Calculated properties

## low-density non-crystalline InGaZnO₄ (mass density 4.75 g/cm³), Ga atom (bonded to 4 O; 3.39 Å from the defect) at an O vacancy holding one H (charge -1; as H on metal; the missing O was bonded to 1 Ga and 2 Zn; nearest metals Ga at 1.8 Å, Zn at 2.3 Å, Zn at 2.7 Å, In at 3.1 Å and Ga at 3.8 Å)
HSE06 on r2SCAN geometries results
remark: such values missed their lab check; a learned potential made the glass; metals trap two of the electrons, and in HSE06 such forms are almost never as stable as charge +1
⁷¹Ga quadrupolar coupling constant C_Q: -25.9 MHz